First-principles data

When Cd1 Pb4 S3 Se2 [I4/mmm, No. 139] ([001] axis strained uniaxially by +2.4%) is calculated with DFT-HSE06, the computed minimum vertical band gap is 1.137 eV, the total energy per atom referenced to zero strain is 2.860 meV/atom and the tension-positive uniaxial stress is 1.285 GPa. When Ca1 Cu2 Te2 [P$\bar{3}$m1, No. 164] is calculated with DFT-HSE06, the heat of formation is -0.83 eV per atom. When In3 Mg4 Sn1 [P4/mmm, No. 123] is calculated with DFT-r2SCAN, the heat of formation is -0.12 eV per atom. We ran DFT-PBEsol on Fe3 Ni2 Pt1 [P3m1, No. 156] and found that its heat of formation is 0.10 eV per atom. We ran PBEsol+DMFT on Cr2 Ga2 La1 [I4/mmm, No. 139] and found that its largest long-lived d-shell local moment in the paramagnetic state is 3.779 μ_B and its maximum short-time (τ = 0) d-shell moment is 3.979 μ_B. When a sheet of ordered GeS$_{1.5}$Se$_{0.5}$ (fixed Sn$_2$S$_3$Se cell) is calculated with DFT (LDA), the E$_{vac}$ − E$_{CBM}$ is 6.30 eV. When Br2 I4 Nb1 Tl2 [I4/mmm, No. 139] is calculated with vdW-DF3-opt2, the cell volume per atom is 34.7 Å³/atom. We ran DFT-HSE06 on C2 N4 Si1 [Pn$\bar{3}$m, No. 224] ((001) plane strained biaxially by +3%) and found that its theoretical density is 1.245 g/cm³, its average nearest-neighbor distance is 1.267 Å, its d$_{min}$(C–first shell) is 1.199 Å, its first-shell C bond distance (max.) is 1.199 Å and its (001) out-of-plane strain is -6.909 %. When Sn3Ge2Si3 [P3m1] (at 1 GPa) is calculated with AM05+SOC, the N(E) within ~0.2 eV of E$_F$ is 0.181 states/eV per atom. When Mo1 Nb1 [R$\bar{3}$m, No. 166] is calculated with TPSS (remark: doubtful: it includes the strain energy of another functional's geometry), the total energy with respect to the Imm2 structure is 382.1 meV/atom. When Ga2 S2 Te1 [I4$_1$md, No. 109] (+1% strain along [100], no Poisson relaxation) is calculated with DSH, the computed minimum vertical band gap is 3.566 eV. When Sb1 V2 [I4/mmm, No. 139] is calculated with DFT-PBEsol, the heat of formation is -0.09 eV per atom.